Calculated properties

monoclinic Tl3PmEr2Se6 (C2/m) by r2SCAN+rVV10 shifted to the HSE06 gap → refractive index at long wavelengths 2.74, electronic permittivity 7.51, refractive index at 589 nm 3.00, birefringence at long wavelengths 0.088, birefringence at 589 nm 0.115, onset of direct absorption at 1 per μm 2.81 eV
As2S3 (R-3m) by r2SCAN+rVV10 shifted to the HSE06 gap → refractive index at long wavelengths 4.54, electronic permittivity 20.6, refractive index at 589 nm 5.70, birefringence at long wavelengths 0.592, birefringence at 589 nm 1.171, onset of direct absorption at 1 per μm 1.42 eV; vs expt.: As2S3 (P21/c): electronic permittivity = 7.5; As2S3 (amorphous): refractive index = 2.4 (infrared); As2S3 (orpiment, P21/c): size of the birefringence = 0.6 (at 589 nm)
monoclinic CdSb2S4 (C2/m) by r2SCAN+rVV10 shifted to the HSE06 gap → refractive index at long wavelengths 2.84, electronic permittivity 8.08, refractive index at 589 nm 3.23, birefringence at long wavelengths 0.415, birefringence at 589 nm 0.600, onset of direct absorption at 1 per μm 2.30 eV
tetragonal Eu2SiO3Cl2 (I4/m) by r2SCAN shifted to the HSE06 gap → refractive index at long wavelengths 1.79, electronic permittivity 3.20, refractive index at 589 nm 1.83, birefringence at long wavelengths 0.023, birefringence at 589 nm 0.020, Abbe number 24